## GeSi10C (#156), -1% biaxial strain parallel to (0001)
MACE-MPA-0 (machine-learned potential) results
volume: 19 Å³ per atom

## In2GaAsPSb (#8), +1.12% shear deformation between [100] and [010]
PBEsol results
remark: without LO-TO splitting
top optical phonon: 336 cm⁻¹

## ordered Sn0.875Si0.125 (#160), +1.5% biaxial strain parallel to (11-20)
PBEsol results
remark: without LO-TO splitting
top optical phonon: 304 cm⁻¹

## Sc2PC (#166)
HSE06 results
density of states within about 0.2 eV of the Fermi level: 0.219 states/eV per atom
mean Fermi velocity: 8.289 10⁵ m/s
shear modulus (Hill average): 65.64 GPa
Young's modulus (Hill average): 167.7 GPa
elastic constant C11: 207.1 GPa
elastic constant C12: 102.7 GPa

## Sr2PtSe (P4/mmm)
r²SCAN results
mean distance to the nearest neighbour: 3.105 Å
lattice constant a: 4.392 Å
lattice constant c: 6.216 Å
mean distance from the Sr site to its 6 nearest neighbours: 3.106 Å

## ordered Sc0.5In0.5N (#51)
DSH results
calculated smallest direct gap: 2.292 eV

## V7Ir (#139)
PBEsol results
elastic constant C33: 368.5 GPa
elastic constant C44: 65.35 GPa
Poisson's ratio (Hill average): 0.341
longitudinal speed of sound in a polycrystal: 6.187 km/s
transverse speed of sound in a polycrystal: 3.039 km/s
elastic Debye temperature: 432.9 K

## WP2 (#12), +1.5% biaxial strain parallel to (100)
LDA results
density of states within about 0.2 eV of the Fermi level: 0.302 states/eV per atom

## cubic spinel CdIn2O4, [001] axis strained uniaxially by +0.5%
PBE0 results
remark: without LO-TO splitting
top optical phonon: 611 cm⁻¹

## ordered SrMg0.5Zn0.5 (#123), +1.12% shear deformation between [100] and [001]
r²SCAN results
mean distance to the nearest neighbour: 3.423 Å
shortest distance from Sr to its first shell of neighbours: 3.353 Å
longest distance from Sr to its first shell of neighbours: 3.937 Å

## YAgS2 (C2)
r²SCAN results
energy of formation: -1.6 eV per atom

## ScTiN (#187), lattice fixed to that of ScZrN
TPSS results
remark: doubtful: the average over energy may be far from the value at the Fermi level itself, and can even change the other way
density of states within about 0.2 eV of the Fermi level: 0.651 states/eV per atom

## Hf2ZrTiN4 (#47)
LDA results
remark: doubtful: it includes the strain energy of another functional's geometry
energy of formation: -2.2 eV per atom

## ScCu3Ga2O6 (#164)
r²SCAN results
volume: 11 Å³ per atom

## MoSi2-type Au2Al (#139), uniaxial ε_[110] = +1.6%, ε⊥ = 0
PBEsol results
calculated band gap: 0.0 eV
lab value: unstrained Au2Al (phase not stated): band gap 0 eV (metallic, no gap)

## Mg3BeSe2Te2 (#160)
PBEsol results
bulk modulus: 46 GPa